{"compound": "wurtzite gallium(III) nitride", "system": "Ga vacancy defect paired with an O substitutional on N (Vac_{Ga}–O_{N}), charge -1, spin 1/2, about C1 symmetry, nucleus: O with 3 Ga at 1.89 to 1.90 Å, part of the defect, 3.63 Å from the atom with the most spin", "method": "DFT-HSE06", "¹⁷O Fermi contact term [MHz]": 0.38, "¹⁷O anisotropic HFCC A_aniso (A∥ = A_iso + 2A_aniso) [MHz]": -0.39, "eQV_zz/h at the ¹⁷O nucleus [MHz]": 5.99, "η": 0.04, "Voronoi spin population of the atom [electrons]": 0.001, "PAW-sphere p spin population of the atom [electrons]": 0.001}